Calculated properties

According to B2GP-PLYP-D3(BJ)//ωB97X-D3(BJ), the gas-phase dissociative ionization e⁻ + Si(GeH3)(NMe2)3 → Si(GeH3)(NMe2)2 + NMe2⁺ (rearranged) + 2 e⁻ (remark: not checked against measurements) has a thermochemical threshold energy at 0 K of 9.72 eV.

According to ωB97M-V/SMD//B3LYP-D4, the transition state in the aqueous oxidation of the Ge-Ge bond of GeH2(GeH3)-GeH3 (a cluster model of germanium) by HO2⁻ (2 further explicit waters, etchant at 1 mol/L, one-step oxidation; at this point: 2 Ge-O bonds form, Ge-Ge breaks, O-O breaks and H transfer) has a Ge-Ge Wiberg bond order (bond to the leaving group) of 0.70, an intrinsic atomic orbital charge on the central Ge of 0.34 e, an intrinsic atomic orbital charge on the leaving Ge of 0.32 e and a Ge-O Wiberg bond order (forming bond) of 0.36.

At the r²SCAN+rVV10//rev-vdW-DF2 level, CH3CH2OH(ads) → CH3CHOH(ads) + H(ads) on Ru(0001) at an O precoverage of 9.8 nm⁻² (surface cell area 1.02 nm²) (remark: the same calculation in rev-vdW-DF2 missed its lab check on clean surfaces' barriers; the barrier may be too high, as the path starts above the reactants' lowest state) shows an activation barrier from the adsorbed reactant of 1.27 eV, a reverse activation barrier from the separately adsorbed products of 0.52 eV and an energy of the transition state less that on the clean surface, both relative to the gas of 0.23 eV.

At the HSE06 level, the Sc vacancy in bixbyite Sc2O3 (at the Sc site with 6 O neighbors (average distance 2.12 Å), spin moment 1 μB in the 0 charge state and 0 μB in the -1 charge state) (remark: one charge is never the lowest (negative U); from an extrapolated curve; such barriers missed their lab check, and real ones can be far lower) shows a classical capture barrier from the configuration-coordinate curves (hole capture at charge -1) of 0.07 eV.